Calculated properties

Calculations on a (Si2Ga)≡N• dangling bond near the Si₃N₄/polar Al₀.₂₅Ga₀.₇₅N interfaces (1.1 Å into the amorphous Si3N4 from interface 1, the metal face, (0001), of Al0.25Ga0.75N against Si3N4) with r²SCAN (remark: one site in one model; shallow levels aren't counted) yield an equilibrium trap charge state with the Fermi level at E_v of Al₀.₂₅Ga₀.₇₅N of 1 e and a stable charge state at the CBM of Al₀.₂₅Ga₀.₇₅N of -1 e.
Calculations on oxygen vacancy near the interface of (0001)-oriented Al₀.₂₅Ga₀.₇₅N with Al₂O₃ (N-face (0001̄) Al₀.₂₅Ga₀.₇₅N/a-Al₂O₃ interface 2, site 4.7 Å into the Al₂O₃, bonded to 3 Al) with TASK (remark: one site in one model; shallow levels aren't counted; a lower structure may be missing) yield an equilibrium trap charge state with the Fermi level at E_v of Al₀.₂₅Ga₀.₇₅N of 2 e and a stable charge state at the CBM of Al₀.₂₅Ga₀.₇₅N of 0.00 e.